At the DFT-PBE level, SrAl2Te4 (space group P4/nbm) shows a net magnetization of 0.00 Bohr magnetons per atom. According to DFT-r2SCAN, EuZnAsF (space group P4/nmm) has a volumetric mass density of 6.95 g/cm^3, a formation energy with respect to competing phases of -13 meV per atom and a crystal binding energy relative to isolated atoms of 3.92 eV atom⁻¹.